Bi14O16(SeO4)5 in C2, No. 5; r2SCAN meta-GGA; calculated direct band gap with SOC 2.68 eV
La2NBr2F in Ibam, No. 72, point defect V_Br; r2SCAN with HSE06 band edges; zero-phonon transition energy for hole capture by the q = 0 defect 3.09 eV; E_rel (h⁺ capture at q = 0) 0.61 eV; mean phonon energy ħω for hole capture at q = 0 38 meV; lower limit on the Huang–Rhys factor for hole capture by a center of charge 0 16.2; classical hole capture barrier (q = 0) 2.51 eV; emission maximum assuming radiative hole capture by a center of charge 0 2.48 eV
SrMgCo2F8(10-1) in P2/m, No. 10, F-terminated, with F and 2 F beneath; r2SCAN+U; F surface-atom displacement along the outward normal, referenced to the slab center -0.19 Å
CuAu-type In0.5Ga0.5As, Sn_In-Zn_Ga associate, ordered alloy; HSE06 hybrid DFT; magnetic moment (q = 0) 0 μ_B